DFT results

Q: What does DFT-r2SCAN give for SrIr2Si2 (space group Fddd, no. 70)?
A: The elastic stiffness constant C44 is 57.6 GPa, the elastic stiffness constant C55 is 77.7 GPa and the elastic stiffness constant C66 is 51.4 GPa.

Q: What does DFT-r2SCAN give for Zr3NbC4 (space group R-3m, no. 166)?
A: The elastic stiffness constant C11 is 494 GPa, the elastic stiffness constant C12 is 123 GPa, the elastic stiffness constant C13 is 132 GPa, the elastic stiffness constant C33 is 488 GPa, the elastic stiffness constant C44 is 195 GPa and the elastic stiffness constant C14 is -12.8 GPa.

Task: estimate the DFT-r2SCAN result for CsCl-type GdAl (space group Pm-3m).
Answer: elastic stiffness constant C11 79.8 GPa, elastic stiffness constant C12 53.9 GPa and elastic stiffness constant C44 66.3 GPa

Q: What does DFT-r2SCAN give for FeGaAl (space group I4mm, no. 107)?
A: The elastic stiffness constant C11 is 199 GPa, the elastic stiffness constant C12 is 71.7 GPa, the elastic stiffness constant C13 is 87.6 GPa, the elastic stiffness constant C33 is 219 GPa, the elastic stiffness constant C44 is 145 GPa and the elastic stiffness constant C66 is 110 GPa.

Q: What does DFT-r2SCAN give for Zn4NiSe5 (space group P1)?
A: The elastic stiffness constant C45 is -1.2 GPa, the elastic stiffness constant C46 is 0.5 GPa and the elastic stiffness constant C56 is 9.9 GPa.

Q: What does DFT-r2SCAN give for Y2AsSe (space group I41/amd, no. 141)?
A: The elastic stiffness constant C11 is 204 GPa, the elastic stiffness constant C12 is 24.4 GPa, the elastic stiffness constant C13 is 24.6 GPa, the elastic stiffness constant C33 is 186 GPa, the elastic stiffness constant C44 is 38.0 GPa and the elastic stiffness constant C66 is 39.9 GPa.

Task: estimate the DFT-r2SCAN result for YAgSb2 (space group P4/nmm, no. 129).
Answer: elastic stiffness constant C11 121 GPa, elastic stiffness constant C12 65.1 GPa, elastic stiffness constant C13 49.7 GPa, elastic stiffness constant C33 82.3 GPa, elastic stiffness constant C44 32.6 GPa and elastic stiffness constant C66 49.6 GPa

Task: estimate the DFT-r2SCAN result for HfTiPd4 (space group C2/m).
Answer: elastic stiffness constant C46 -6.3 GPa

Q: What does r2SCAN+rVV10 give for C8H10MnN12 (space group P-1, no. 2)?
A: The elastic stiffness constant C11 is 38.3 GPa, the elastic stiffness constant C12 is 7.1 GPa, the elastic stiffness constant C13 is 6.4 GPa, the elastic stiffness constant C22 is 19.4 GPa, the elastic stiffness constant C23 is 16.2 GPa and the elastic stiffness constant C33 is 57.9 GPa.

Q: What does DFT-r2SCAN give for YCuGa4 (space group Cmcm, no. 63)?
A: The elastic stiffness constant C11 is 148 GPa, the elastic stiffness constant C12 is 47.0 GPa, the elastic stiffness constant C13 is 70.4 GPa, the elastic stiffness constant C22 is 153 GPa, the elastic stiffness constant C23 is 49.8 GPa and the elastic stiffness constant C33 is 140 GPa.

Task: estimate the r2SCAN+rVV10 result for Cs2MnSnTe4 (space group Fddd, no. 70).
Answer: elastic stiffness constant C11 30.6 GPa, elastic stiffness constant C12 10.4 GPa, elastic stiffness constant C13 8.1 GPa, elastic stiffness constant C22 16.1 GPa, elastic stiffness constant C23 8.9 GPa and elastic stiffness constant C33 25.5 GPa

Q: What does r2SCAN+rVV10 give for C20H18CdN2O10 (space group P-1, no. 2)?
A: The elastic stiffness constant C24 is 2.4 GPa, the elastic stiffness constant C25 is -1.0 GPa, the elastic stiffness constant C26 is -5.2 GPa, the elastic stiffness constant C34 is 1.1 GPa, the elastic stiffness constant C35 is 0.2 GPa and the elastic stiffness constant C36 is -6.8 GPa.

Task: estimate the DFT-r2SCAN result for Sc2MgSn (space group P4/mmm, no. 123).
Answer: elastic stiffness constant C11 118 GPa, elastic stiffness constant C12 30.1 GPa, elastic stiffness constant C13 49.4 GPa, elastic stiffness constant C33 103 GPa, elastic stiffness constant C44 62.6 GPa and elastic stiffness constant C66 38.5 GPa

Q: What does DFT-r2SCAN give for Ca6Si3O11(OH)2 (space group P-1)?
A: The elastic stiffness constant C44 is 44.2 GPa, the elastic stiffness constant C55 is 53.5 GPa, the elastic stiffness constant C66 is 39.9 GPa, the elastic stiffness constant C14 is -4.7 GPa, the elastic stiffness constant C15 is -1.2 GPa and the elastic stiffness constant C16 is 7.6 GPa.

Task: estimate the DFT-r2SCAN result for Mn4FeAl5 (space group P4/mmm).
Answer: elastic stiffness constant C11 235 GPa, elastic stiffness constant C12 27.1 GPa, elastic stiffness constant C13 79.9 GPa, elastic stiffness constant C33 119 GPa, elastic stiffness constant C44 112 GPa and elastic stiffness constant C66 59.2 GPa

Q: What does DFT-r2SCAN give for TaWB2 (space group Pmc21, no. 26)?
A: The elastic stiffness constant C11 is 585 GPa, the elastic stiffness constant C12 is 192 GPa, the elastic stiffness constant C13 is 220 GPa, the elastic stiffness constant C22 is 572 GPa, the elastic stiffness constant C23 is 215 GPa and the elastic stiffness constant C33 is 552 GPa.

Q: What does r2SCAN+rVV10 give for CsRb3Cu2As2 (space group Pm)?
A: The elastic stiffness constant C46 is 4.8 GPa.

Q: What does r2SCAN+rVV10 give for AuBS2 (space group C2/c)?
A: The elastic stiffness constant C46 is -3.4 GPa.

Q: What does DFT-r2SCAN give for LaZn2In2 (space group I4/mmm, no. 139)?
A: The elastic stiffness constant C11 is 121 GPa, the elastic stiffness constant C12 is 32.9 GPa, the elastic stiffness constant C13 is 51.1 GPa, the elastic stiffness constant C33 is 119 GPa, the elastic stiffness constant C44 is 53.6 GPa and the elastic stiffness constant C66 is 46.7 GPa.

Q: What does DFT-r2SCAN give for LiSm2IrO6 (space group P21/c, no. 14)?
A: The elastic stiffness constant C11 is 191 GPa, the elastic stiffness constant C12 is 98.7 GPa, the elastic stiffness constant C13 is 91.3 GPa, the elastic stiffness constant C22 is 180 GPa, the elastic stiffness constant C23 is 109 GPa and the elastic stiffness constant C33 is 222 GPa.

Task: estimate the DFT-r2SCAN result for MgPt(BO3)2 (space group R-3, no. 148).
Answer: elastic stiffness constant C11 370 GPa, elastic stiffness constant C12 115 GPa, elastic stiffness constant C13 97.9 GPa, elastic stiffness constant C33 197 GPa, elastic stiffness constant C44 80.6 GPa and elastic stiffness constant C14 33.7 GPa

Task: estimate the DFT-r2SCAN result for BaCuF6 (space group P-1, no. 2).
Answer: elastic stiffness constant C24 7.0 GPa, elastic stiffness constant C25 5.9 GPa, elastic stiffness constant C26 1.6 GPa, elastic stiffness constant C34 10.1 GPa, elastic stiffness constant C35 5.8 GPa and elastic stiffness constant C36 6.9 GPa

Task: estimate the r2SCAN+rVV10 result for C14H12Cl2N2O (space group P-1).
Answer: elastic stiffness constant C24 0.6 GPa, elastic stiffness constant C25 0.5 GPa, elastic stiffness constant C26 -2.2 GPa, elastic stiffness constant C34 -1.8 GPa, elastic stiffness constant C35 -0.5 GPa and elastic stiffness constant C36 3.3 GPa

Q: What does DFT-r2SCAN give for Ba3P4O13 (space group P1)?
A: The elastic stiffness constant C11 is 75.5 GPa, the elastic stiffness constant C12 is 47.1 GPa, the elastic stiffness constant C13 is 25.5 GPa, the elastic stiffness constant C22 is 107 GPa, the elastic stiffness constant C23 is 36.7 GPa and the elastic stiffness constant C33 is 100 GPa.

Q: What does r2SCAN+U give for MnSnO4 (space group Cmmm, no. 65)?
A: The elastic stiffness constant C11 is 489 GPa, the elastic stiffness constant C12 is 22.6 GPa, the elastic stiffness constant C13 is 169 GPa, the elastic stiffness constant C22 is 434 GPa, the elastic stiffness constant C23 is 124 GPa and the elastic stiffness constant C33 is 460 GPa.

Task: estimate the DFT-r2SCAN result for BaNi2Si2 (space group Cmcm, no. 63).
Answer: elastic stiffness constant C11 185 GPa, elastic stiffness constant C12 60.1 GPa, elastic stiffness constant C13 16.1 GPa, elastic stiffness constant C22 135 GPa, elastic stiffness constant C23 44.3 GPa and elastic stiffness constant C33 95.0 GPa

Task: estimate the DFT-r2SCAN result for Dy11In6Si4 (space group I4/mmm, no. 139).
Answer: elastic stiffness constant C11 137 GPa, elastic stiffness constant C12 47.4 GPa, elastic stiffness constant C13 38.3 GPa, elastic stiffness constant C33 125 GPa, elastic stiffness constant C44 40.3 GPa and elastic stiffness constant C66 53.1 GPa

Task: estimate the DFT-r2SCAN result for CoNiGe2 (space group Pmc21, no. 26).
Answer: elastic stiffness constant C44 126 GPa, elastic stiffness constant C55 131 GPa and elastic stiffness constant C66 91.9 GPa

Task: estimate the DFT-r2SCAN result for Ca2Te2O7 (space group Cm, no. 8) (remark: elastically unstable).
Answer: elastic stiffness constant C11 190 GPa, elastic stiffness constant C12 14.8 GPa, elastic stiffness constant C13 27.4 GPa, elastic stiffness constant C22 39.7 GPa, elastic stiffness constant C23 4.3 GPa and elastic stiffness constant C33 90.6 GPa

Task: estimate the DFT-r2SCAN result for Pb3Zr2TiO9 (space group Cm).
Answer: elastic stiffness constant C44 69.3 GPa, elastic stiffness constant C55 67.9 GPa, elastic stiffness constant C66 24.5 GPa, elastic stiffness constant C15 1.4 GPa, elastic stiffness constant C25 9.1 GPa and elastic stiffness constant C35 20.0 GPa

Task: estimate the DFT-r2SCAN result for Cd2P3Cl (space group C2/c, no. 15).
Answer: elastic stiffness constant C46 -5.4 GPa

Q: What does r2SCAN+rVV10 give for K4(CO3)2·3H2O (space group C2/c)?
A: The elastic stiffness constant C46 is 3.6 GPa.